Calculated properties

Crystal & Space group & Method & Result \\
\hline
orthorhombic Sr$_7$SnN$_6$ & Pbcn & the study of doping limits (r2SCAN, against HSE06's band edges) & p-type doping limit above the valence-band top 1.01 eV \\
triclinic YSiTe$_3$ & P$\bar{1}$ & the study of doping limits (r2SCAN+rVV10, against HSE06's band edges) & p-type doping limit above the valence-band top -0.07 eV; n-type doping limit below the conduction-band bottom 0.05 eV; lower doping limit -0.07 eV \\